- SrGa₃ in I4₁/amd, #141: r2SCAN+rVV10 density 5.58 g/cm^3, ΔE vs. competing phases 2 meV per atom, energy of cohesion 3.29 eV/atom, total density of states (TDOS) at EF 0.26 per eV per atom
- Ni₃InGaS₂ in R3̄m, #166: r²SCAN density 6.59 g/cm^3, ΔE vs. competing phases 70 meV per atom, energy of cohesion 4.02 eV/atom, total density of states (TDOS) at EF 0.31 per eV per atom
- Li3SrCuN2 in I41md: r²SCAN atomic volume 13 A^3/atom
- Mg₂TiNiH₆ in P4/mmm, #123: r2SCAN+rVV10 total magnetic moment per atom 0.0 μ_B/atom